Simulation summary

According to DFT-r2SCAN, GeSi(01-12) surface (R-3m) has a surface energy of 1.29 J/m2.